Calculations on La₂SrSe₄ [No. 122] with Boltzmann equation in r2SCAN+rVV10 yield a share of the lattice thermal conductivity that is tunnelling between modes at 300 K by the Boltzmann equation in r2SCAN of 12.00 %, a ratio of the best direction's lattice thermal conductivity to the worst's at 300 K by the Boltzmann equation in r2SCAN of 1.02, a lattice thermal conductivity in its worst direction at 300 K by the Boltzmann equation in r2SCAN of 1.75 W/(m K), a mean width of the phonons, as a share of their frequency, at 300 K by the Boltzmann equation in r2SCAN of 1.30 % and a mean lattice thermal conductivity at 300 K by the Boltzmann equation in r2SCAN of 1.76 W/(m K).
With Boltzmann equation in r2SCAN+rVV10, we obtain for SnRb₂P₂ [No. 72] a share of the lattice thermal conductivity that is tunnelling between modes at 300 K by the Boltzmann equation in r2SCAN of 11.37 %, a ratio of the best direction's lattice thermal conductivity to the worst's at 300 K by the Boltzmann equation in r2SCAN of 2.82, a lattice thermal conductivity in its worst direction at 300 K by the Boltzmann equation in r2SCAN of 0.59 W/(m K), a mean width of the phonons, as a share of their frequency, at 300 K by the Boltzmann equation in r2SCAN of 3.88 % and a mean lattice thermal conductivity at 300 K by the Boltzmann equation in r2SCAN of 1.03 W/(m K).
Calculations on Cu2BeGeTe4 [I-4] with Boltzmann equation in r2SCAN yield a share of the lattice thermal conductivity that is tunnelling between modes at 300 K by the Boltzmann equation in r2SCAN of 0.49 %, a ratio of the best direction's lattice thermal conductivity to the worst's at 300 K by the Boltzmann equation in r2SCAN of 1.10, a lattice thermal conductivity in its worst direction at 300 K by the Boltzmann equation in r2SCAN of 10.91 W/(m K), a mean width of the phonons, as a share of their frequency, at 300 K by the Boltzmann equation in r2SCAN of 0.99 % and a mean lattice thermal conductivity in r2SCAN at 300 K of 11.7 W/(m K).
Calculations on Mg4ZnSe5 [R3m] with Boltzmann equation in r2SCAN+rVV10 yield a share of the lattice thermal conductivity that is tunnelling between modes at 300 K by the Boltzmann equation in r2SCAN of 0.98 %, a ratio of the best direction's lattice thermal conductivity to the worst's at 300 K by the Boltzmann equation in r2SCAN of 1.39, a lattice thermal conductivity in its worst direction at 300 K by the Boltzmann equation in r2SCAN of 10.80 W/(m K), a mean width of the phonons, as a share of their frequency, at 300 K by the Boltzmann equation in r2SCAN of 0.75 % and a mean lattice thermal conductivity in r2SCAN with dispersion forces at 300 K of 13.6 W/(m K).
With Boltzmann equation in r2SCAN+rVV10, we obtain for Cd2Sn2AsP3 [C2] a share of the lattice thermal conductivity that is tunnelling between modes at 300 K by the Boltzmann equation in r2SCAN of 0.44 %, a ratio of the best direction's lattice thermal conductivity to the worst's at 300 K by the Boltzmann equation in r2SCAN of 1.15, a lattice thermal conductivity in its worst direction at 300 K by the Boltzmann equation in r2SCAN of 11.12 W/(m K), a mean width of the phonons, as a share of their frequency, in r2SCAN with dispersion forces at 300 K of 0.9 % and a mean lattice thermal conductivity at 300 K by the Boltzmann equation in r2SCAN of 12.02 W/(m K).
Calculations on ZrSeS₂ [No. 11] with Boltzmann equation in r2SCAN+rVV10 yield a share of the lattice thermal conductivity that is tunnelling between modes at 300 K by the Boltzmann equation in r2SCAN of 0.79 %, a ratio of the best direction's lattice thermal conductivity to the worst's at 300 K by the Boltzmann equation in r2SCAN of 13.95, a lattice thermal conductivity in its worst direction at 300 K by the Boltzmann equation in r2SCAN of 1.63 W/(m K), a mean width of the phonons, as a share of their frequency, at 300 K by the Boltzmann equation in r2SCAN of 0.98 % and a mean lattice thermal conductivity in r2SCAN with dispersion forces at 300 K of 11.3 W/(m K).
Calculations on SnSrTeO₆ [No. 149] with Boltzmann equation in r2SCAN yield a share of the lattice thermal conductivity that is tunnelling between modes at 300 K by the Boltzmann equation in r2SCAN of 1.59 %, a ratio of the best direction's lattice thermal conductivity to the worst's at 300 K by the Boltzmann equation in r2SCAN of 2.29, a lattice thermal conductivity in its worst direction at 300 K by the Boltzmann equation in r2SCAN of 4.34 W/(m K), a mean width of the phonons, as a share of their frequency, at 300 K by the Boltzmann equation in r2SCAN of 1.05 % and a mean lattice thermal conductivity in r2SCAN at 300 K of 8.08 W/(m K).
With Boltzmann equation in r2SCAN, we obtain for Sn₂Ho₂O₇ [No. 227] a share of the lattice thermal conductivity that is tunnelling between modes at 300 K by the Boltzmann equation in r2SCAN of 16.00 %, a ratio of the best direction's lattice thermal conductivity to the worst's at 300 K by the Boltzmann equation in r2SCAN of 1.00, a lattice thermal conductivity in r2SCAN at 300 K in the worst direction of 3.26 W/(m K), a mean width of the phonons, as a share of their frequency, at 300 K by the Boltzmann equation in r2SCAN of 4.00 % and a mean lattice thermal conductivity at 300 K by the Boltzmann equation in r2SCAN of 3.26 W/(m K).